Calculated properties

- BaRa3Te4 (barium radium telluride) (space group Pm-3m): DFT-PBEsol mean high-frequency relative permittivity 6.024, orientationally averaged refractive index in the long-wavelength limit 2.454, Δn (ne − no) 0.000
- In3AlGaP5 (indium aluminum gallium phosphide) (space group C2221): hybrid DFT (HSE06) V/N 23.4 Å³ per atom
- Ba2AuP (barium gold phosphide) (space group R-3m): hybrid DFT (HSE06) calculated largest eigenvalue gap in the neighborhood of the Fermi level 1.200 eV, calculated E_gap (HOMO-LUMO) 1.200 eV
- CdO (cadmium monoxide) (space group P63/m), (10-10) surface, 12.3-Å-thick slab: DFT-PBEsol E_vac − E_VBM 5.67 eV
- PtS2Cl2 (space group C2/m), 2D form, 1 monolayer: HISS calculated VBM–CBM gap 1.79 eV
- L12 TaRh3: PET-MAD-S 1.6 (machine-learned potential) ΔEf -0.65 eV atom⁻¹
- Ca2BN2F (space group Pnma), (001) surface, 5.0 Å film: HISS electron affinity χ 1.98 eV
- In4PAs3 (space group Pmn21), neutral As vacancy (V_As) (site 2 of 3), 32-atom host supercell: hybrid DFT (HSE06) calculated largest eigenvalue gap in the neighborhood of the Fermi level 0.330 eV, calculated E_gap (HOMO-LUMO) 0.000 eV